Within rev-vdW-DF2, a parallel bilayer of H-WTe2 on PtS2 in AbC AbA stacking (sites labeled bottom to top, uppercase for anions and lowercase for cations, strained to the same lattice parameter) (remark: not checked against measurements) is found to have an E$_{v}$ vs. top-surface vacuum level of -4.915 eV and a conduction band edge E$_{c}$ relative to the vacuum level on the upper side of -4.361 eV.